Simulation summary

wurtzite AlN (P63mc), N on Al's site, charge -1, spin 1/2, about Cs symmetry, nucleus: Al with 4 N at 1.89 to 1.90 Å, 5.89 Å from the atom with the most spin, mean of 2 alike by HSE (remark: the isotropic part lacks core polarization) => smallest-magnitude principal component of A(²⁷Al) 2.19 MHz, principal ²⁷Al hyperfine coupling of second-largest magnitude 2.26 MHz, largest-magnitude principal component of A(²⁷Al) 2.92 MHz
sapphire (Al₂O₃), arsenic substituting for aluminum, charge -1, spin 1/2, about C3 symmetry, nucleus: Al with 6 O at 1.87 to 1.98 Å, 3.19 Å from the atom with the most spin by HSE (remark: the isotropic part lacks core polarization) => smallest-magnitude principal component of A(²⁷Al) -4.75 MHz, principal ²⁷Al hyperfine coupling of second-largest magnitude -7.63 MHz, largest-magnitude principal component of A(²⁷Al) -7.63 MHz